At the r2SCAN+D3(BJ) level, AsOFCl2 (P21/c) shows a conduction-band effective mass of 0.89 m_0.
At the AM05 level, anticotunnite Li$_2$O shows a conduction-band effective mass of 0.77 m_0.
At the DFT (PBEsol) level, Ag$_2$AlS$_2$ScTe$_2$ (C2, #5) shows a conduction-band effective mass of 0.39 m_0.
At the vdW-DF-cx level, BrLaO (P4/nmm, #129) (lattice parameters set to YOBr values) (remark: doubtful: it relaxed to a cell whose proportions differ from the given one's by over 8%) shows a conduction-band effective mass of 0.66 m_0.
According to DFT (PBEsol), Ag$_2$SiTe$_4$Zn (I$\bar{4}$, #82) has a conduction-band effective mass of 0.07 m_0.
At the DFT (PBEsol) level, O$_4$Pb$_3$ (P4$_2$/mbc, #135) (+2% (100) biaxial strain) shows a conduction-band effective mass of 0.37 m_0.
At the GAM level, a 2D slab of ordered WS$_{1.5}$Te$_{0.5}$ (remark: doubtful) shows a conduction-band effective mass of 0.94 m_0.
According to DFT (r2SCAN), HfMo$_4$O$_{16}$Zr (C2/m, #12) (+3% uniaxial deformation along [100], cell otherwise fixed) (remark: doubtful) has a conduction-band effective mass of 0.95 m_0.
At the DFT (PBEsol) level, BiF$_6$Tl (Fm$\bar{3}$m, #225) (under uniaxial strain of +1.2% in the [001] direction) shows a conduction-band effective mass of 0.40 m_0.
According to DFT (r2SCAN), Pb$_3$SSe$_5$Sn$_3$ (P3m1, #156) (remark: doubtful: the gap is so narrow that the bands may be inverted) has a conduction-band effective mass of 0.23 m_0.
According to DFT (r2SCAN), Be$_2$Hg$_3$S$_5$ (R3m, #160) has a conduction-band effective mass of 0.11 m_0.
According to DFT-LDA, C$_4$H$_5$ClN$_2$O$_4$ (P2$_1$/c, #14) (at p = 1.5 GPa) (remark: doubtful: the result may have an error that comes from the set-up or the analysis) has a conduction-band effective mass of 4.15 m_0.